Computed values

r²SCAN predicts that Ga₃Cr₄Ti₂C₃ (space group C2/c, no. 15) has a volume of 12.0 Å³ per atom. r2SCAN+U+rVV10 predicts that Fe(AsF3)2(AsF6)2 (space group P21/c) has a mean Bader charge (Fe) of 1.66 e, a mean Bader charge (As) of 2.68 e and a mean Bader charge (F) of -0.69 e. r²SCAN gives AuAg₃Ca₄ (space group Pmm2, no. 25) a reflectance (450 nm) of 63 %, a reflectance (550 nm) of 65 %, a reflectance (633 nm) of 65 % and a reflectance (650 nm) of 66 %. r²SCAN gives In₂ZnCa₃ (space group Cmmm, no. 65) an absorption of a small sphere in water (400 to 700 nm) of 25 μm²/μm³ and an absorption of a small sphere in water (700 to 1350 nm) of 7.1 μm²/μm³.